Calculated properties

[r²SCAN0] ZrTiO4 (100) (#51), 7.8 Å thick film: ionization potential (IP) = 8.35 eV
[PW91] Mg6ZnCdO8 (#8): reciprocal of the direction-averaged inverse hole effective mass = 1.112 m0, Mg3ZnO4–Mg3CdO4 mixing energy (Pm endmembers as reference) = 3.787 meV per atom
[PBE0@PBE] α-cristobalite SiO2 (#92), Sb_Si defect, x_Sb = 25%: calculated maximum bandgap in the neighbourhood of the Fermi energy = 3.317 eV, calculated energy gap between occupied and unoccupied states = 2.348 eV, total magnetization of the cell = 1 μ_B, largest on-site spin moment = 0.197 μ_B; vs experiment: undoped SiO2 (quartz, P3121): band gap 9.0 eV (approximate)
[PET-OMat-S (machine-learned potential)] Ge3Si11 (#44): formation enthalpy = 0.01 eV per atom
[AM05] Al2GaF9 (#164) (remark: doubtful: the cell and its end members may not have kept one structure): AlF3–GaF3 mixing energy (Pm-3m endmembers as reference) = 4.490 meV per atom
[PBE0@PBE] 4H-SnS2, two-dimensional (2D) nanosheet, 4L (remark: doubtful): CBM depth below vacuum = 4.79 eV; vs experiment: SnS2 (P-3m1): electron affinity 4.16 eV (single crystal, 300 K, slight surface contamination, possible band bending, XPS and IPES)
[r²SCAN+D3(BJ)] HfPtSe3Te (#6), I_Se defect (site 1 of 3), x_I = 8.33%: a-axis lattice constant = 6.211 Å, cell length b = 3.791 Å, c = 6.289 Å, average nearest-neighbor distance at the 3-coordinate dopant site = 2.826 Å, atomic volume change ΔΩ/Ω_0 = 2.176 %
[DFT (PBE)] TaWN2 (Pmm2), under +1% of biaxial strain in the (010) plane ({11-20} on the underlying hexagonal axes): density of states within about 0.4 eV of the Fermi energy = 0.409 states/eV per atom
[PET-OMat-S (machine-learned potential)] ScIn2N3 (#71): formation enthalpy = -0.44 eV per atom
[B3LYP] wurtzite MgTe (P63mc), neutral Mg vacancy, under -0.75% of biaxial strain in the (0001) plane, 36-atom cell (remark: doubtful: the step to a band edge, which was taken from another method's bands, may not hold here): calculated maximum bandgap in the neighbourhood of the Fermi energy = 2.561 eV, calculated energy gap between occupied and unoccupied states = 0.586 eV; vs experiment: undoped MgTe (β, wurtzite, P63mc): band gap 3.49 eV (direct)
[PBE+D3(BJ)] SiPBr (Ima2), S substituting for Br, 1 in 10: calculated maximum bandgap in the neighbourhood of the Fermi energy = 0.720 eV, calculated energy gap between occupied and unoccupied states = 0.126 eV
[PBE+D3(BJ)] Lu4AlGa3O12 (#146): reciprocal of the direction-averaged inverse hole effective mass = 2.024 m0